{"formula": "BrEu2P", "sg": "R-3m, no. 166", "case": "(10-10) face, t_film = 3.6 Å", "xc": "HSE06", "remark": "doubtful: it includes the strain energy of another functional's geometry", "surface energy per unit area [J/m2]": 0.78}
{"formula": "PtS10Sn4", "sg": "P-3m1, no. 164", "case": "neutral vacant tin site (VSn) (site 1 of 2), 45-atom supercell", "xc": "r2SCAN+D3(BJ)", "remark": "doubtful: the moment doesn't fit the electron count, so bands are partly filled on this k-mesh", "total spin moment per cell [μ_B]": 0.875, "largest single-site spin moment (m_max) [μ_B]": 0.263}
{"formula": "Ge3Y5", "sg": "P6_3/mcm, no. 193", "case": "antimony dopant on a germanium site (SbGe), sublattice concentration 1/12", "xc": "r2SCAN+SOC", "average DOS within approximately ±0.4 eV of the Fermi level [states/eV per atom]": 0.551}
{"formula": "PPd2Sn", "sg": "Pnma, no. 62", "case": "arsenic dopant on a phosphorus site (AsP), sublattice concentration 1/8", "xc": "r2SCAN", "average DOS within approximately ±0.4 eV of the Fermi level [states/eV per atom]": 0.288}
{"formula": "AlGa5Mg6", "sg": "Immm, no. 71", "xc": "r2SCAN", "a-axis length [angstrom]": 4.247, "b-axis length [angstrom]": 8.159, "lattice constant c [angstrom]": 12.79, "crystal density [g/cm³]": 3.908, "avg. NN distance rNN [angstrom]": 2.894, "smallest interatomic separation [angstrom]": 2.868}
{"formula": "Al3As2P", "sg": "Imm2, no. 44", "case": "titanium dopant on an aluminum site (TiAl) (next to 2 As and 2 P), sublattice concentration 1/15", "xc": "HSE06", "calculated ε(lowest unoccupied) − ε(highest occupied) [eV]": 1.792, "total spin moment per cell [μ_B]": 1, "largest single-site spin moment (m_max) [μ_B]": 0.907}
{"formula": "IrY5Zn4", "sg": "P4/mmm, no. 123", "case": "neutral iridium antisite on the zinc site (IrZn) (14-fold site), 40-atom cell, chemical potentials of the pure elements", "xc": "r2SCAN+SOC", "remark": "doubtful: it includes the strain energy of another functional's geometry", "defect formation energy [eV]": -1.10}
{"formula": "Ga2Os", "sg": "Fddd, no. 70", "case": "aluminum dopant on a gallium site (AlGa), sublattice concentration 1/24", "xc": "PET-OMAD-S (machine-learned potential)", "substitutional energy [eV]": -0.53}
{"formula": "MnMoV2", "sg": "Pmma, no. 51", "xc": "r2SCAN", "formation enthalpy [eV per atom]": -0.09}
{"formula": "BS9Zn8", "sg": "R3m, no. 160", "case": "long dopant–dopant distance", "xc": "HSE06", "calculated largest Eg near the Fermi energy [eV]": 3.188, "calculated ε(lowest unoccupied) − ε(highest occupied) [eV]": 0.000}
{"formula": "Zr2N2S", "sg": "P-3m1", "case": "(11-20) surface, 3.6 Å film", "xc": "HSE03", "remark": "doubtful: it includes the strain energy of another functional's geometry", "surface energy per unit area [J/m2]": 1.52}
{"formula": "AlCoIrPt", "sg": "P4mm, no. 99", "case": "(110) face, t_film = 7.8 Å", "xc": "SCAN+rVV10", "average DOS within approximately ±0.2 eV of the Fermi level [states/eV per atom]": 0.634, "spin polarisation near the Fermi level [%]": -40.43, "largest single-site spin moment (m_max) [μ_B]": 2.115}